{"formula": "BiSbI6", "case": "2D form, +2% uniaxial strain along the shortest lattice vector, other dimensions fixed", "xc": "DFT (PBE)", "calculated band gap [eV]": 2.29}
{"formula": "trigonal GaIn3Se4", "sg": "No. 156", "xc": "DFT-LDA", "remark": "doubtful: the gap is so narrow that the bands may be crossed or inverted", "calculated band gap [eV]": 0.14}
{"formula": "orthorhombic Al2InAs3", "sg": "No. 44", "xc": "HSE06@PBE", "calculated band gap [eV]": 1.57}
{"formula": "trigonal InBN2", "sg": "No. 164", "xc": "optB86b-vdW", "calculated band gap [eV]": 0.00}
{"formula": "InAg7O4", "sg": "C2/m", "xc": "revTPSS", "calculated band gap [eV]": 0.00}
{"formula": "trigonal MnHgS2", "sg": "No. 156", "case": "lattice fixed to that of HgZnS2", "xc": "HSE03", "calculated band gap [eV]": 0.85}
{"formula": "Mg2CdZnO4", "sg": "P3m1", "case": "+2.4% biaxial strain in the (11-20) plane", "xc": "DFT-LDA", "calculated band gap [eV]": 0.70}
{"formula": "rhombohedral AlInO3", "sg": "No. 161", "xc": "HSE06@PBE", "calculated band gap [eV]": 4.03}